Calculated properties

[GGA-PBEsol] TiHf₂GeO₈ [Cmmm]: heat of formation = -3.0 eV atom⁻¹
[HSE] Lu₄Sr₃O₉ [R32]: crystal density = 7.455 g cm⁻³, average nearest-neighbor distance ⟨dNN⟩ = 2.231 Å, a = 5.872 Å, lattice constant c = 24.77 Å, average distance from the Sr site to the atoms in its nearest-neighbour shell = 2.554 Å
[GGA-PBEsol] CsGeTlCl₆ [P312]: effective mass of electrons = 1.50 mₑ
[optPBE-vdW] ordered Hf₀.₂₅Ti₀.₇₅N [Pmmm]: computed Eg = 0.0 eV
[GGA-PBEsol] Hf2CrN [P63/mmc] (remark: not the ground state): polycrystalline shear wave velocity = 2.789 km/s, elastic Debye temperature θD = 377.1 K
[r²SCAN] GaIn₅As₃PSb₂ [P1], +2.4% biaxial strain in the (010) plane (remark: without LO-TO splitting): highest phonon wavenumber at q = 0 (without LO–TO splitting) = 294 cm⁻¹
[N12] GeSiO4 [Cmmm]: computed smallest valence-to-conduction band gap at the same k-point = 3.637 eV
[LDA] ordered Cu₅Sn₀.₅Ge₀.₅ [C2/m] (remark: doubtful: it includes the strain energy of another functional's geometry): ΔH_mix relative to Cu₅Ge (Cmmm) and Cu₅Sn (Cmmm) = 7.017 meV per atom
[PET-OMAD-S (machine-learned potential)] Hg₂Ca₂SiGe [P6̄m2]: heat of formation = -0.5 eV atom⁻¹
[HSE] Bi₃Al₂Ga₃Sb₂ [C2]: V/N = 31 Å³/atom
[r²SCAN] Ag4Mg2InGa [P4/mmm]: softest optical mode frequency at q = 0 (negative if unstable) = 32.29 cm⁻¹
[HSE] AlGa₃BP₅ [R3m]: computed Eg = 1.6 eV
[HSE] fluorite-type SnO₂: computed Eg = 1.8 eV [experiment: SnO2 (rutile, P42/mnm): band gap = 3.59 eV]
[rVV10] YLiI₄ [C2/m] (remark: doubtful): effective mass of electrons = 0.80 mₑ
[GGA-PBEsol] RbScGeBr5Cl [P1] (remark: doubtful): effective mass of electrons = 7.99 mₑ
[HSE] Ba2LaTaO6 [C2/m]: shortest La nearest-neighbour distance = 2.382 Å, distance from lanthanum to the furthest atom in its first coordination sphere = 2.391 Å